CrMn<sub>3</sub>Ni<sub>2</sub> in Amm2 ((001)-plane biaxial strain: +2.4%) was studied in r²SCAN, where its longest Mn bond length in the first coordination shell equals 2.522 angstrom and its out-of-plane strain ε<sub>⊥</sub> for the (001) orientation equals -2.120 %.

Within GGA-PBEsol, Mn<sub>2</sub>Mo<sub>2</sub>Cr<sub>3</sub>Ru in Pmmm (remark: doubtful) is found to have a longest Mn bond length in the first coordination shell of 2.979 angstrom.